Simulation summary

[transition-state theory on RPBE//r2SCAN+rVV10] α-cristobalite SiO₂(101) surface with 4.9 single silanol groups/nm², reaction O-SiH2(NEt2)* + NH3 → O-SiH(NH2)(NEt2)* + H2 (co-reactant's ligand exchange; following O-H* + SiH2(NEt2)2 → O-SiH2(NEt2)* + HNEt2; the grafted Si is bonded to one O of the surface), 1.63 nm² cell (remark: r2SCAN+rVV10 missed its lab check on barriers; a higher saddle may lie on the way): log_10 k(300 °C) for barrier crossing by the adsorbed reactant (k in s⁻¹) = -0.9, log_10 k(400 °C) for barrier crossing by the adsorbed reactant (k in s⁻¹) = 0.9